near-interface O vacancy complexed with 2 H atoms at HfO$_{2}$/Ge(001), interface 1 (upper Ge(001) against HfO$_{2}$) + 0.4 Å into a-HfO$_{2}$ by DFT-HSE06 (remark: one site in one model; the passivant doesn't stay bonded at the defect; this method missed its lab check) => A$_{iso}$(73Ge) of the atom with the highest spin population, q = +3 -117.4 MHz
missing Ge atom close to the SiO$_{2}$/Ge(001) heterointerface, 2.0 Å deep on the Ge side of interface 1, 4 Ge bonds at the site by DFT-HSE06 (remark: one site in one model; this method missed its lab check) => A$_{iso}$(73Ge) of the atom with the highest spin population, q = -3 -251.7 MHz
interstitial H atom near the interface of a GeO$_{2}$ layer on Ge(111), 2.9 Å from interface 1 into the Ge, q = +1: bonded to 1 Ge, q = -1: bonded to 1 Ge by DFT-HSE06 (remark: one site in one model; this method missed its lab check) => A$_{iso}$(73Ge) of the atom with the highest spin population, q = 0 -95.5 MHz
Si vacancy near the SiO$_{2}$/Si$_{0.75}$Ge$_{0.25}$(001) interface (Si$_{0.75}$Ge$_{0.25}$ strained to Si), at a depth of 3.5 Å in the Si$_{0.75}$Ge$_{0.25}$ from interface 1, with 1 Ge + 3 Si as nearest neighbors by DFT-HSE06 (remark: one site in one model; this method missed its lab check) => A$_{iso}$(73Ge) of the atom with the highest spin population, q = +1 -115.9 MHz